Calculated properties

Crystal	Symmetry	Case	Method	Result
Cs2Ge2Cl3Br3	Cm	+2.4% biaxial strain in the (001) plane	DFT-LDA	maximum distance from Cs to its first-shell neighbors 3.895 Å; ε⊥ (normal to the (001) plane) -0.514 %
orthorhombic CsCu2Br3	Cmcm, orthorhombic	(001) plane strained biaxially by -1.2%	DFT (PBE)	maximum distance from Cs to its first-shell neighbors 3.813 Å; ε⊥ (normal to the (001) plane) 0.987 %
Cs3KAg2Sb2	Pm	-3% biaxial strain in the (001) plane	DFT (PBE)	maximum distance from Cs to its first-shell neighbors 5.127 Å; ε⊥ (normal to the (001) plane) 4.374 %
orthorhombic CsInOS	Pmm2, orthorhombic	-	DFT (PBE)	maximum distance from Cs to its first-shell neighbors 2.864 Å